{"formula": "H/Si0.25Ge0.75(001)-(2×1) (covered except at the reacting site)", "case": "band of the rock of BH2 bonded to two Si (mixed with the twist of BH2 bonded to two Si; one mode per cell) at the reacting site after the step B2H6(g) → BH3* + BH3(g) (at the two atoms of one dimer (bare Si and bare Si)), 2.5 nm² cell", "xc": "DFT (PBEsol)", "remark": "not checked against measurements; the product may have lower forms; rough, from few k-points", "integrated IR absorption intensity per cell, summed over both in-plane polarisations [km/mol]": 160}
{"formula": "zinc-blende Si0.5Ge0.5", "case": "Mn_i defect, an ordered alloy, charge +2, spin 5/2, about Td symmetry, nucleus: Ge with 4 Si at 2.40 Å, 4.91 Å from the atom with the most spin, mean of 4 alike", "xc": "DD-PBE0 on HSE06 geometries", "remark": "the isotropic part lacks core polarization", "⁷³Ge Fermi contact hyperfine interaction [MHz]": -0.55, "anisotropic ⁷³Ge hyperfine coupling constant b (A∥ = a + 2b) [MHz]": -0.34}
{"formula": "a single Ni adatom on Cu(100) under 1.5% of biaxial compression", "xc": "transition-state theory on PBEsol with r2SCAN+rVV10's prefactor", "remark": "not checked against measurements", "per-path rate constant for hopping in the lowest-barrier direction at 25 °C [s⁻¹]": 0.065, "per-path rate constant for hopping in the lowest-barrier direction at 100 °C [s⁻¹]": 38, "per-path rate constant for hopping in the lowest-barrier direction at 250 °C [s⁻¹]": 53000, "per-path rate constant for hopping in the lowest-barrier direction at 400 °C [s⁻¹]": 3e+06}
{"formula": "O vacancy close to the Si(001)/HfSiO4 interface", "case": "0.4 Å into the amorphous HfSiO4 from interface 1, the upper (001) face of Si against HfSiO4", "xc": "TASK", "remark": "one site in one model; shallow levels aren't counted", "stable charge state throughout the Si band gap [e]": 0.00}
{"formula": "MgF2", "sg": "P42/mnm", "case": "rutile-type structure, in shear on (010) along [001], other stresses relaxed", "xc": "DFT (r2SCAN)", "initial shear modulus [GPa]": 58}
{"formula": "transition state of the gas-phase protolysis Pt(CH3)2(cod) + H2O2 → Pt(CH3)(OOH)(cod) + CH4", "case": "singlet path; cod: 1,5-cyclooctadiene", "xc": "ωB97X-D3(BJ)", "breaking Pt–C bond length [Å]": 2.36, "MBO(Pt–C) for the breaking bond": 0.48, "breaking H–O bond length [Å]": 1.29, "MBO(H–O) for the breaking bond": 0.37, "Pt···O separation in the nascent bond [Å]": 2.37, "MBO(Pt···O) for the bond being formed": 0.25}
{"formula": "hydroxylated α-Al2O3(0001) surface with 15.3 nm⁻² of bridging OH", "case": "reaction O-H* + SnCl4 → O-SnCl3* + HCl (first ligand exchange), 1.37 nm² cell", "xc": "r2SCAN+rVV10", "post-step minus pre-step surface dipole moment per cell (outward positive, any released gas excluded) [e Å]": -1.18}
{"formula": "partially F-substituted Ge(111):H (one H per top Ge atom, 0.8 H nm⁻² exchanged for F)", "case": "removal of one surface atom as GeF(g), 1.25 nm² cell", "xc": "r2SCAN+rVV10", "remark": "not checked against measurements; an upper bound", "energy required for removal at the least strongly held site found, any ligands being taken from the surface [eV]": 4.91}